Simulation summary

Within PET-OMat-S (machine-learned potential), a 2D sheet of Sb₂SeTe₂ (-0.5% biaxial strain in its plane) is found to have a strain energy of 0.338 meV/atom and a mean normal membrane stress (tension positive) of -0.342 N/m.

Within PBE+D3(BJ), AlB3P4 [Imm2] is found to have a mass density of 2.242 g/cm3, a mean nearest-neighbour (NN) spacing of 1.912 Å, a unit-cell edge length a of 3.341 Å, a lattice constant b of 13.57 Å, a lattice constant c of 5.987 Å and an average distance from the P site to its first coordination shell of 1.914 Å.

Within PET-MAD-S 1.6 (machine-learned potential), orthorhombic Rb₂Zn₃GeAs₄ [C222, #21] (+2% biaxial strain in the (001) plane) is found to have a mean atomic volume of 25.4 Å3/atom.

orthorhombic Ge₂CTe₆ [C222, #21] was studied in DFT (PBE), where its formation energy per atom equals 0.51 eV per atom.